Calculated properties

With PET-OMAD-S (machine-learned potential), we obtain for Sc8Bi3SbS4 [No. 42] a volume of 21.6 Å³ per atom.
Calculations on Ti at the Zr position (Ti(Zr)) (8-fold site) in ZrNiCuAl [No. 187] (1 in 8) with DFT (PBEsol) yield a substitution energy of 0.42 eV.
Calculations on Mg3Y2LuIr2Au [No. 38] with PET-MAD-S 1.6 (machine-learned potential) yield a transverse speed of sound in a polycrystal of 1.933 km/s and an elastic Debye temperature of 235.4 K.
With DFT (LDA), we obtain for MgZn3S3Te [No. 6] a computed widest gap near the Fermi level of 0.965 eV and a computed gap between filled and empty levels of 0.965 eV.
Calculations on a film, in (0001) orientation, of EuHg3 (about 8 Å thick, with La for the outermost Eu) with hybrid DFT (HSE06) yield a net moment of 0.60 μB per atom.
Calculations on the (100) surface plane of BaZnTiSe4 [No. 125] (12.2 Å film) with r²SCAN+D3(BJ)+SOC (remark: doubtful: it includes the strain energy of another functional's geometry) yield a surface energy of 0.35 J/m².
With DFT (r2SCAN), we obtain for the (311) surface plane of Pd2P [No. 225] (8.5 Å film) a mean distance to the nearest neighbour of 2.368 Å, a distance between the film's outermost nuclei of 7.341 Å and a shortest distance between two atoms of 2.261 Å.
Calculations on BaPbCu2Te4 [No. 74] with hybrid DFT (HSE06) yield a computed band gap of 0.00 eV.
With HISS, we obtain for the (110) surface of SrGeF6 [Fm-3m] (8.9 Å film) a computed band gap of 7.86 eV.
Calculations on the (110) surface of ZrSnO4 [C2/c] (9.2 Å film) with hybrid DFT (HSE06) yield a surface energy of 1.27 J/m².
With optB88-vdW, we obtain for the (100) surface plane of TiNb4 [No. 12] (13.4 Å film) a density of states within about 0.2 eV of the Fermi level of 1.439 states/eV per atom.
Calculations on the (100) surface plane of FrNa2AsS4 [No. 121] (10.8 Å film) with DFT (r2SCAN) yield an electron affinity of 3.26 eV.
Calculations on the (110) surface of TiFe2Si [Fm-3m] (6.0 Å film) with DFT (r2SCAN) (remark: doubtful) yield a work function of 4.43 eV.
With DFT (r2SCAN), we obtain for F substituting for N (site 1 of 2) in Sc10Ge4N3 [I4/mmm] (1 in 6) a lattice constant a of 4.317 Å, a lattice constant c of 31.57 Å, a mean distance from the doped site to its 6 nearest neighbours of 2.238 Å and a change in volume per atom of 0.512 %.
Calculations on B substituting for C in HfW2C2 [R-3m] (1 in 14) with DFT (r2SCAN) yield a density of states within about 0.4 eV of the Fermi level of 0.401 states/eV per atom.
Calculations on W2MoAl3N6 [No. 156] with DFT (PBEsol) (remark: doubtful: the cell's symmetry or starting geometry may have kept it from a lower structure) yield a density of states within about 0.4 eV of the Fermi level of 0.398 states/eV per atom and a largest spin moment on one atom of 0.000 μB.